Simulation summary

| formula | symmetry | theory | lowest optical phonon at the zone centre (negative if imaginary) [cm⁻¹] |
|---|---|---|---|
| BiSeCl | Pmmn | r2SCAN+D3(BJ) | -52.30 |